| crystal | symmetry | system | lab value | theory | electron-phonon resistivity at 300 K [micro-ohm cm] |
|---|---|---|---|---|---|
| 211 MAX phase AlNb2C | - | - | resistivity 29.4 μΩ cm (ceramic) | PBEsol | 16 |
| α-Ta2C | P-3m1 | - | resistivity 49 μΩ cm (293 K) | PBEsol | 15 |
| hexagonal Mo2AsP | P-6m2, hexagonal | - | - | PBEsol | 12 |
| tetragonal NbTi2CN2 | I4/mmm, tetragonal | - | - | PBEsol | 18 |
| B2 LuAu | Pm-3m | -1.5% biaxial strain in the (001) plane | - | r²SCAN | 18 |